Computed values

## a single Os adatom on Ru(10-10)
transition-state theory on RPBE with PBEsol's prefactor results
remark: the same calculation in r2SCAN+rVV10 missed its lab check on barriers; functionals disagree on its spin; the slab's magnetism may be an artefact
surface-diffusion hop rate per path, lowest-barrier direction, 25 °C: 850 s⁻¹
surface-diffusion hop rate per path, lowest-barrier direction, 100 °C: 70000 s⁻¹
surface-diffusion hop rate per path, lowest-barrier direction, 250 °C: 1.1e+07 s⁻¹
surface-diffusion hop rate per path, lowest-barrier direction, 400 °C: 1.7e+08 s⁻¹

## lone cobalt adatom on a pseudomorphic Cu monolayer film on Ir(111)
transition-state theory on RPBE with r2SCAN+rVV10's prefactor results
remark: not checked against measurements; the search for paths was incomplete; the added element's arrangement is assumed; only a scale, as the barrier is under 3 kT
surface-diffusion hop rate per path, lowest-barrier direction, 100 °C: 1.8e+11 s⁻¹
surface-diffusion hop rate per path, lowest-barrier direction, 250 °C: 3.8e+11 s⁻¹
surface-diffusion hop rate per path, lowest-barrier direction, 400 °C: 5.9e+11 s⁻¹